First-principles data

- Nb5S8 in No. 149: r²SCAN+rVV10 formation energy -1.3 eV per atom
- Ag4(SO4)Te in No. 198: r2SCAN meta-GGA formation energy -0.8 eV per atom
- Ni2GeO4 in Fd-3m: r²SCANh formation energy -1.7 eV per atom
- Ni31Ga in I4/mmm: r2SCAN meta-GGA formation energy 0.0 eV per atom
- Sc5Bi4Se in No. 139: r²SCAN+rVV10 formation energy -1.0 eV per atom
- Bi2Si2O7 in No. 12: HSE06 hybrid DFT formation energy -2.1 eV per atom
- SrSeO4 in No. 14: r2SCAN meta-GGA formation energy -1.9 eV per atom; vs experimental value: formation enthalpy -1152.7 kJ/mol (single crystal, 298.15 K, derived via ionic enthalpies, possible systematic error, solution calorimetry and solubility)
- Bi8MnSb3S16Br4 in P-1: r²SCAN+rVV10 formation energy -0.5 eV per atom
- Ti3GaC2 MAX phase: DFT (PBEsol) formation energy -0.9 eV per atom
- fergusonite YNbO4 in C2/c: r²SCANh formation energy -3.5 eV per atom
- Sr7Mg16RhP16 in No. 8: DFT (PBEsol) formation energy -0.9 eV per atom
- IrCuGa2 in No. 67: r2SCAN meta-GGA formation energy -0.4 eV per atom
- YCu9Ga2 in No. 141: r2SCAN meta-GGA formation energy -0.2 eV per atom
- half-Heusler MgCuBi: DFT (PBEsol) formation energy -0.1 eV per atom
- LiZr3In4 in No. 123: r²SCAN+rVV10 formation energy -0.4 eV per atom
- RbK3(TeO3)2 in No. 147: r2SCAN meta-GGA formation energy -1.6 eV per atom
- double perovskite Ba2DySbO6: r2SCAN meta-GGA formation energy -3.0 eV per atom
- Zn(H2PO2)2 in No. 51: r²SCAN+rVV10 formation energy -1.2 eV per atom
- La2Rh4Sb3 in No. 64: r2SCAN meta-GGA formation energy -0.9 eV per atom
- NiGeP in No. 14: r2SCAN meta-GGA formation energy -0.3 eV per atom
- Li2BrCl in No. 166: r2SCAN meta-GGA formation energy -1.9 eV per atom
- CdZnO2 in No. 166: r2SCAN meta-GGA formation energy -1.2 eV per atom
- GeSiSe3 in No. 14: HSE06+D3 formation energy -0.4 eV per atom
- kurgantaite (SrCaB5O9Cl·H2O): HSE06 hybrid DFT formation energy -2.5 eV per atom